Formula	Space group	Method	m*_DOS (electrons) [m_e]	NC (300 K) [per cm³]	E_CB2 − E_CB1 [eV]	Hole effective mass [m_e]	mh* (DOS) [m_e]	NV (300 K) [per cm³]
C14H12Cl4Sn	No. 15	r²SCAN+rVV10	3.0	1.3e+20	0.00	3.1	4.3	2.3e+20
MgHgSe2	No. 12	r²SCAN+rVV10	0.94	2.3e+19	2.01	0.70	2.6	1e+20